DFT results

compound & space group & theory & remark & result \\
\hline
NaBC & P-6m2 & MN15-L & doubtful: the gap is so narrow that the bands may be inverted & hole mass (harmonic mean over directions) 0.370 m_e \\
PdPtTe2O6 & #2 & mBJ & - & hole mass (harmonic mean over directions) 1.698 m_e \\
LiNbRhIn & #216 & mBJ & - & hole mass (harmonic mean over directions) 0.284 m_e \\
Re2MoS3Se2Te & #8 & HSE06+D3(BJ) & - & hole mass (harmonic mean over directions) 1.135 m_e \\
Rb5CuO2Te & P4/mmm & PBEsol & doubtful & hole mass (harmonic mean over directions) 2.574 m_e \\
Ba2HFBr2 & #115 & PBEsol & - & hole mass (harmonic mean over directions) 1.874 m_e; shear modulus (Hill average) 18.68 GPa; Young's modulus (Hill average) 48.37 GPa; elastic constant C11 67.48 GPa; elastic constant C12 24.61 GPa \\
KTlAgTaSe4 & #23 & r²SCAN & - & hole mass (harmonic mean over directions) 0.962 m_e \\
CsBeSb & #187 & AM05 & - & hole mass (harmonic mean over directions) 0.302 m_e; shear modulus (Hill average) 21.05 GPa; Young's modulus (Hill average) 51.01 GPa; elastic constant C11 78.38 GPa; elastic constant C12 21.10 GPa \\
Sr2GaBiO6 & C2/m & r2SCAN+D3(BJ) & doubtful & hole mass (harmonic mean over directions) 1.707 m_e \\
CaLa2ZrO6 & #146 & r²SCAN & doubtful & hole mass (harmonic mean over directions) 2.409 m_e \\
Ba2HfPtO6 & #225 & PBEsol & doubtful & hole mass (harmonic mean over directions) 1.870 m_e \\
ordered In0.2Al0.8P & #82 & HLE17 & - & hole mass (harmonic mean over directions) 0.389 m_e \\